Calculated properties

When the (110) surface plane of ordered CdSe0.5Te0.5 in Pmn2_1, No. 31 (8.0-Å-thick slab) is calculated with PET-MAD-S 1.6 (machine-learned potential), the surface energy is 0.53 J/m². We ran HSE12 on the (11-20) surface plane of TiNb2Ru3 in P-3m1, No. 164 (4.4-Å-thick slab) (remark: doubtful: it includes the strain energy of another functional's geometry) and found that its surface energy is 2.29 J/m². We ran LDA on the (101) surface plane of CaLaCo4Ge4 in P4/mmm, No. 123 (14.8-Å-thick slab) (remark: doubtful: it includes the strain energy of another functional's geometry) and found that its surface energy is 1.70 J/m². When the (10-10) surface plane of ScAg3Zn2 in P6_3/mmc, No. 194 (11.6-Å-thick slab) is calculated with r2SCAN+D3(BJ)-ATM, the surface energy is 1.40 J/m². We ran r²SCAN on the (110) surface of ZrNi5Al4 in P4/mmm (6.1 Å film) and found that its surface energy is 1.67 J/m². We ran PET-OMat-S (machine-learned potential) on the (110) surface plane of GaGe2Bi in I-42d, No. 122 (6.4-Å-thick slab) and found that its surface energy is 0.47 J/m². We ran vdW-DF3-opt1 on the (10-11) surface plane of Ta3In2Se6 in R32, No. 155 (10.1-Å-thick slab) (remark: doubtful: it includes the strain energy of another functional's geometry) and found that its surface energy is 1.06 J/m². We ran r²SCAN on the (111) surface of L12 AgCu3 in Pm-3m (4.3 Å film) and found that its surface energy is 1.26 J/m². When the (11-20) surface plane of GaAlNP in P3m1, No. 156 (3.5-Å-thick slab) is calculated with WC (remark: doubtful: it includes the strain energy of another functional's geometry), the surface energy is 0.53 J/m². We ran r2SCAN+SOC on the (110) surface plane of Ti2NbIn in P4/mmm, No. 123 (9.4-Å-thick slab) and found that its surface energy is 1.85 J/m². When the (110) surface plane of ScAuZnAl in F-43m, No. 216 (9.1-Å-thick slab) is calculated with r²SCAN, the surface energy is 1.13 J/m². We ran r2SCAN+D3(BJ) on the (110) surface plane of ordered TiIn0.5Ga0.5 in P4/mmm, No. 123 (4.1-Å-thick slab) and found that its surface energy is 1.80 J/m². We ran EAM (force field) on the (100) surface plane of FeCo3Pd3 in Imm2, No. 44 (5.3-Å-thick slab) and found that its surface energy is 1.94 J/m². We ran PBEsol on the (10-10) surface plane of Ca3PdIn3Ge2 in P-62m, No. 189 (18.9-Å-thick slab) and found that its surface energy is 0.97 J/m². When the (110) surface of Zr2InAl in Pmmm (10.0 Å film) is calculated with PBEsol, the surface energy is 1.54 J/m². We ran r²SCAN on the (001) surface plane of CaPtGe in P2_1/c, No. 14 (13.9-Å-thick slab) and found that its surface energy is 1.37 J/m².